According to PBEsol on HSE06 geometries, F on O's site next to Ge on La's site in hexagonal La2O3 in P-3m1 (charge +1, spin 1/2, on the O site with 6 La at a mean 2.73 Å, about Cs symmetry, nucleus: La with 6 O at 2.33 to 2.69 Å and 1 F at 2.69 Å, 3.97 Å from the atom with the most spin, mean of 2 alike) (remark: this charge is never the stable one; the isotropic part lacks core polarization) has an isotropic hyperfine constant a$_{iso}$ of ¹³⁹La of 19.5 MHz and an axial component T of the ¹³⁹La A-tensor (A∥ = a$_{iso}$ + 2T) of 2.00 MHz.